compound	symmetry	case	method	remark	result
ZrSnS₃	Pnma, orthorhombic	Sᵢ defect	HSE	further charges may be stable	trap level Et − Ev (0/2-) 1.21 eV; trap depth Ec − Et (0/2-) 0.31 eV
ordered Mg₀.₄Cd₀.₆Se	I4̄m2, tetragonal	Seᵢ defect	r2SCAN+rVV10 with HSE06 band edges	-	trap level Et − Ev (2+/+) 0.08 eV; trap depth Ec − Et (2+/+) 2.17 eV; trap level Et − Ev (+/0) 0.46 eV; donor ionization energy (+/0) 1.79 eV